Computed values

initially clean Rh(100) after adsorption of 0.9 Br atoms per nm² (A = 1.15 nm² per surface cell) was studied in r2SCAN+rVV10 (remark: from a provisional projection; its electronic state is in doubt), where its pre-modification mean ICOHP of the Rh-Rh back bonds that survive, at surface Rh that becomes bonded to 1 added Br equals -1.33 eV and its back-bond strength as mean ICOHP after modification, intact Rh–Rh bonds of surface Rh bonded to 1 added Br equals -1.24 eV.